the gas-phase ion-pair formation e⁻ + 4-MeOC6H4NH2 → C7H8NO⁺ (SMILES COc1ccc([NH])cc1) + H⁻ + e⁻ (parent molecule: 4-methoxyaniline) was studied in r2SCAN-D4//ωB97X-D3(BJ) (remark: not checked against measurements), where its thermochemical reaction threshold ΔE(0 K) equals 10.03 eV. Within CCSD(T)//ωB97X-D3(BJ), the gas-phase dissociative electron attachment e⁻ + SnH2I → SnHI + H⁻ (remark: not checked against measurements) is found to have a thermochemical reaction threshold ΔE(0 K) of 0.87 eV. Within CCSD(T)//ωB97X-D3(BJ), the gas-phase dissociative electron attachment e⁻ + SiI(NMe2) → SiI + NMe2⁻ (remark: not checked against measurements) is found to have a thermochemical reaction threshold ΔE(0 K) of 3.43 eV. Within PBE0-D3(BJ)//ωB97X-D3(BJ), the gas-phase dissociative electron attachment e⁻ + SiCl2Br → SiClBr⁻ + Cl (remark: not checked against measurements) is found to have a thermochemical reaction threshold ΔE(0 K) of 1.57 eV.